Q: What does r²SCAN give for tetragonal CsRbLi2Te2 [P4mm]?
A: The Debye temperature from elastic constants is 158.0 K.

Task: estimate the HSE12s result for tetragonal WRh2 [I4/mmm].
Answer: Debye temperature from elastic constants 428.1 K